Calculated properties

aqueous SiH2(SiH3)-SiH3 + H2O reaction assisted by NH3 (Si–Si cleavage in a cluster model of silicon), 3 additional explicit water molecules, 1 M etchant, associative mechanism / PBE0-D3(BJ)/SMD//B3LYP-D4 (remark: this method missed its lab check; the change with temperature is unreliable) / log₁₀(k_TST/s⁻¹) per bond (80 °C, [etchant] = 1 M) -0.7
hydroxylated monoclinic HfO2(-111), with 2.3 terminal OH and 2.3 bridging OH per nm², reaction HfCl4 → HfCl3* + Cl*, 1.31 nm² cell / r²SCAN+rVV10 (remark: other bonds change too) / Bader charge of the reacting O atom at the transition state -1.40 e / Bader charge of the reacting Cl atom at the transition state -0.69 e
Nb (Im-3m, #229), P on a lattice site (P(Nb)) / r2SCAN meta-GGA (remark: not checked against measurements) / formation energy above that of the most favorable P site 0.00 eV
a-Al2O3 slab with 7.2 surface OH per nm², reaction O-H* + MoO2Cl2 → O-MoO2Cl* + HCl at a full inhibitor layer of bis(dimethylamino)dimethylsilane (bound by SiMe2(NMe2)2 + H* → SiC4H12N* + C2H7N; 1.8 per nm²), at a gas pressure of 10 Pa, in a 1.11 nm² simulation cell / transition-state theory on optB88-vdW//r²SCAN+rVV10 (remark: not checked against measurements; one patch of a glass that a learned potential made; the slab has a lower form; with estimated vibrations) / log10(net TOF / s⁻¹) at 250 °C, without competing reactions 2.6 / log10(net TOF / s⁻¹) at 400 °C, without competing reactions 2.2 / log10(net TOF / s⁻¹) at 550 °C, without competing reactions 1.7
gaseous SF, name: sulfur monofluoride / binary-encounter-Bethe (BEB) theory on Hartree-Fock orbitals with an ωB97M-V threshold (remark: not checked against measurements) / total electron impact ionisation cross-section at 100 eV 4.07 Å² / total electron impact ionisation cross-section at 200 eV 3.38 Å² / total electron impact ionisation cross-section at 500 eV 2.06 Å² / total electron impact ionisation cross-section at 1000 eV 1.27 Å²
the gas-phase dissociative electron attachment e⁻ + BiH3 → BiH2⁻ + H / B2GP-PLYP-D3(BJ)//ωB97X-D3(BJ) (remark: not checked against measurements) / thermodynamic threshold (T = 0 K) 1.17 eV
gas-phase dissociation ZrCl3(SMe) → ZrCl2(SMe) + Cl / r²SCAN-D4//ωB97X-D3(BJ) (remark: not checked against measurements) / 0 K bond dissociation energy 5.04 eV
ZnO (P63mc) with Nb on 2.08% of the Zn sites (8.8×10²⁰ cm⁻³), periodic array of neutral dopants, at the undoped r2SCAN lattice, site symmetry m, no spin-orbit coupling / r2SCAN meta-GGA (remark: the same calculation in HSE06 missed its lab check; another form is close in energy, and other methods may prefer it; the Fermi level is uncertain) / EF relative to the VB edge 2.650 eV / increase in the optical gap ΔEg,opt 1.593 eV
two-atom system of uncharged Ar and Lu in free space, lowest-energy state found, with respect to the isolated atoms / scalar-relativistic PBE0 (remark: not checked against measurements) / interaction energy at a separation of 1.3 Å 43.39 eV / interaction energy at a separation of 1.4 Å 30.20 eV / interaction energy at a separation of 1.5 Å 21.12 eV / interaction energy at a separation of 1.6 Å 14.78 eV / interaction energy at a separation of 1.8 Å 7.232 eV / interaction energy at a separation of 2 Å 3.599 eV
outward migration of hydrogen at the Al/Sc-terminated (111) surface of Al3Sc, 1.1 H/nm², most stable site at depth 2.15–4.3 Å → most stable subsurface site at depth ≤ 2.15 Å, no tunneling correction / rev-vdW-DF2 + harmonic transition-state theory (remark: not checked against measurements) / log₁₀(k/s⁻¹) at 200 °C 12.0 / log₁₀(k/s⁻¹) at 300 °C 12.2 / log₁₀(k/s⁻¹) at 400 °C 12.3
H at an interstitial site in amorphous In-Ga-Sn oxide (In:Ga:Sn = 4:1:1 at. ratio), q = +1, hydroxyl with O–Sn = 2.09 Å and O–In = 2.24 Å, next O at 1.78 Å from H / r2SCAN meta-GGA (remark: a learned potential made the glass; this method's wavenumbers just missed their lab check) / O-H stretching mode frequency (harmonic) 3270 1/cm / r(O–H) 0.991 Å / Bader charge of H 0.62 e
monolayer MoS2, after replacing 2.9 S per nm² by 2 O each, reaction S(surface) + O2(g) → 2 O(surface) + 1/2 S2(g), 1.40 nm² cell / RPBE//r²SCAN+rVV10 (remark: not checked against measurements; a rebuilt layer, which a real surface needn't reach; this coverage is unstable against its neighbours, or a lower structure was missed) / integral reaction energy at this coverage, averaged from zero coverage -0.94 eV
antipolar orthorhombic (Pbca) ZrO2 with Al on 6.25% of the cation sites and compensating vacancies on 1.56% of the O sites, clamped to the polar phase's (001) plane at 0% biaxial strain, in its own lowest orientation, one quasi-random Zr30Al2O63 cell / r2SCAN meta-GGA (remark: not checked against measurements) / shortest pseudocubic lattice parameter 5.029 Å / intermediate edge length of the pseudocubic cell 5.054 Å / longest pseudocubic lattice parameter 5.276 Å
the gas-phase dissociation Zr(NHMe)4 → Zr(NHMe)3 + NHMe / B2GP-PLYP-D3(BJ)//ωB97X-D3(BJ) (remark: not checked against measurements) / 0 K bond dissociation energy 3.98 eV
amorphous ternary oxide containing indium and gallium in a mole ratio of 1 to 1, O atom (bonded to 1 In and 2 Ga; 3.72 Å from the defect) at an O vacancy (charge +2; the missing O was bonded to 2 In and 1 Ga; nearest metals In at 2.1 Å, Ga at 2.5 Å, In at 2.6 Å, In at 3.2 Å and In at 3.3 Å) / r2SCAN meta-GGA (remark: not checked against measurements; a learned potential made the glass; includes a lasting rearrangement of the glass; without the cell's charged background, about 0.2 eV higher per unit of positive charge; with the core hole its sign may differ) / O 1s binding energy shift without final-state effects, relative to the O average in the defect-free film 0.34 eV / initial-state contribution to the O 1s binding energy shift, referenced to the same atom with no defect present -0.04 eV
a-In–Ga–Zn–O with cation ratio In:Ga:Zn = 2:1:2, O atom (bonded to 3 In and 1 Ga; 3.97 Å from the defect) at interstitial H (charge +1; as a hydroxyl; nearest metals Ga at 2.4 Å, In at 2.4 Å, In at 2.7 Å, Zn at 2.8 Å and Zn at 3.0 Å) / r2SCAN meta-GGA (remark: not checked against measurements; a learned potential made the glass; without the cell's charged background, about 0.2 eV higher per unit of positive charge; with the core hole its sign may differ) / O 1s binding energy shift without final-state effects, relative to the O average in the defect-free film 0.23 eV / initial-state contribution to the O 1s binding energy shift, referenced to the same atom with no defect present 0.10 eV
gaseous CF3SF5, name: trifluoromethylsulfur pentafluoride / binary-encounter-Bethe (BEB) theory on Hartree-Fock orbitals with an ωB97M-V threshold (remark: not checked against measurements; its ionization threshold is unsure) / total electron impact ionisation cross-section at 15 eV 0.0474 Å² / total electron impact ionisation cross-section at 20 eV 0.368 Å² / total electron impact ionisation cross-section at 30 eV 3.12 Å² / total electron impact ionisation cross-section at 50 eV 7.16 Å² / total electron impact ionisation cross-section at 70 eV 9.19 Å² / total electron impact ionisation cross-section at 100 eV 10.4 Å²
hydroxylated α-cristobalite SiO2(101) with 4.9 single silanols per nm², reaction O-Hf(OMe)3* + H2S → O-Hf(OMe)2(SH)* + MeOH (co-reactant's ligand exchange; following O-H* + Hf(OMe)4 → O-Hf(OMe)3* + MeOH; the grafted Hf is bonded to one O and one OH of the surface), 1.63 nm² supercell / transition-state theory on RPBE//r²SCAN+rVV10 (remark: r2SCAN+rVV10 missed its lab check on barriers; the products lie above the transition state) / log10 of the gas-surface reaction rate in s⁻¹ per free site at a reactant gas pressure of 1 Torr and 100 °C -2.8 / log10 of the gas-surface reaction rate in s⁻¹ per free site at a reactant gas pressure of 1 Torr and 200 °C -1.8 / log10 of the gas-surface reaction rate in s⁻¹ per free site at a reactant gas pressure of 1 Torr and 300 °C -1.2 / log10 of the gas-surface reaction rate in s⁻¹ per free site at a reactant gas pressure of 1 Torr and 400 °C -0.7
amorphous ternary oxide containing gallium and zinc in a mole ratio of 1 to 5, O atom (bonded to 4 Zn; 2.76 Å from the defect) at interstitial H (charge -1; as H on metal; nearest metals Zn at 1.6 Å, Zn at 1.7 Å, Zn at 2.2 Å, Zn at 2.8 Å and Zn at 3.2 Å) / LAK on r²SCAN geometries (remark: such values missed their lab check; a learned potential made the glass; usually not the lowest form at this charge; includes a lasting rearrangement of the glass) / C_Q(¹⁷O) 2.86 MHz
Mo (Im-3m, #229), free-standing (110) slab, 0.22 nm thick,, 1 monolayer / PBEsol + non-self-consistent spin-orbit coupling on rescaled r²SCAN geometries (remark: the relaxation wasn't fully converged; functionals differ widely on its moments) / DOS at EF 2.10 states/(eV atom)
SiO2/Si(001) (model 3), Si atom (bonded to 2 O at 1.64 Å and 2 Si at 2.33 to 2.35 Å; 0.6 Å from the defect's centre; 0.9 Å into the Si from the interface) at a regular Si-Si bond with added F (charge +1; 0.6 Å into the Si from the interface) in a stack / HSE06 ΔSCF (remark: atoms' shifts narrowly missed their lab check; one small model of the interface; the passivant doesn't stay bonded at the defect; the named bond stays whole, and another breaks; the frozen core made Si's shifts 12% too large in test molecules) / Si 2p binding energy shift with respect to the average in the interior of defect-free silicon 2.22 eV
4H-CSi, O interstitial complexed with a N interstitial (O(i)–N(i)), 4H polytype, charge -1, Cs symmetry, local vibrational mode: the 5th highest of 5, in a phonon gap / r2SCAN meta-GGA / fractional contribution to the mode kinetic energy from a Si neighbour 1.74 Å away from the N of the defect 0.15 / squared amplitude of the normalised mass-weighted eigenvector on a nearby C atom (highest value among 3 such atoms) 0.11 / modal KE fraction (nearby C, 2nd highest value of 3) 0.11 / fractional contribution of the defect's nitrogen atom to the kinetic energy of the mode 0.08 / fractional contribution to the mode kinetic energy from a C neighbour 1.42 Å away from the N of the defect 0.07 / fraction of the mode's kinetic energy on a nearby C atom (3rd largest contribution among 3 such atoms) 0.07
a-In–Ga–Zn–O with cation ratio In:Ga:Zn = 3:1:1, In atom (bonded to 6 O; 2.58 Å from the defect) at interstitial H (charge +1; as a hydroxyl; nearest metals Zn at 2.4 Å, In at 2.6 Å, Ga at 2.7 Å, In at 3.1 Å and In at 3.1 Å) / HSE06 on r²SCAN geometries (remark: such values missed their lab check, which had only other elements; a learned potential made the glass) / ¹¹⁵In NMR quadrupolar coupling parameter C_Q 138 MHz
amorphous In-Ga oxide (In:Ga = 3:1), H atom (of a hydroxyl; nearest O at 0.966 and 2.40 Å; its O has Ga at 2.03 Å (which has 6 O), In at 2.29 Å (6 O), In at 2.32 Å (4 O)) at interstitial H (charge -1; as a hydroxyl; nearest metals In at 2.6 Å, Ga at 2.6 Å, In at 2.8 Å, In at 2.8 Å and In at 3.1 Å) / HSE06 on r²SCAN geometries (remark: such values missed their lab check, which had only other elements; a learned potential made the glass; it may ionize in a larger cell; metals trap two of the electrons, and in HSE06 such forms are almost never as stable as charge +1; includes a lasting rearrangement of the glass) / ²H QCC (C_Q) 0.302 MHz / quadrupolar asymmetry 0.01